| compound | space group | theory | θD from elastic constants [K] |
|---|---|---|---|
| Ca2 Se3 Sr1 | P-3m1, No. 164 | GAM | 289.6 |
| Mg1 Pd5 | Cmmm, No. 65 | PBEsol | 326.0 |